Relaxed structures from a DFT study of the gas-phase ligand exchange MoOCl4 + Al(N(CH3)2)3 → MoO(N(CH3)2)Cl3 + Al(N(CH3)2)2Cl

They can include metastable forms and fragments. Learned potentials proposed many of the starting structures.

The products' complex (1 Al, 6 C, 4 Cl, 18 H, 1 Mo, 3 N and 1 O atoms, singlet), relaxed in ωB97X-D3(BJ):
34
pbc="F F F"
Mo -1.716 0.952 2.48
Cl -0.51 2.039 4.012
Cl -1.063 -1.145 3.044
Cl -2.551 -0.196 0.431
Cl -2.292 2.818 1.307
O -3.179 0.827 3.222
Al -0.362 -0.235 -0.295
C 1.403 0.331 1.814
H 2.272 0.351 1.136
H 1.667 0.911 2.714
H 1.222 -0.709 2.095
N 0.219 0.919 1.14
C 0.658 2.241 0.637
H 0.867 2.926 1.476
H -0.096 2.699 -0.005
H 1.579 2.13 0.041
C 1.647 -2.191 -0.388
H 1.78 -2.94 -1.195
H 2.186 -1.282 -0.706
H 2.171 -2.586 0.508
N 0.251 -1.909 -0.131
C -0.489 -3.096 0.229
H -1.548 -2.86 0.414
H -0.093 -3.569 1.152
H -0.452 -3.864 -0.57
C -1.044 1.735 -2.283
H -1.753 1.565 -3.118
H -1.636 2.128 -1.442
H -0.348 2.537 -2.609
N -0.359 0.516 -1.917
C 0.263 -0.125 -3.058
H -0.471 -0.33 -3.863
H 1.065 0.499 -3.503
H 0.708 -1.089 -2.769
